ordered CsCaAs0.25P0.25Sb0.5 (I4mm) was studied in r²SCAN, where its crystal density equals 3.607 g/cm3, its nearest-neighbor distance averaged over all atoms equals 3.286 angstrom, its cell length a equals 7.479 angstrom, its c equals 17.14 angstrom, its avg. distance from As to its 4 NNs equals 3.012 angstrom and its avg. distance from P to its 4 NNs equals 2.926 angstrom. Within HSE, ordered Hf2Ge0.5Si0.5 (P4/mcc) is found to have an electronic density of states near the Fermi level (within about 0.4 eV) of 0.302 states/eV per atom.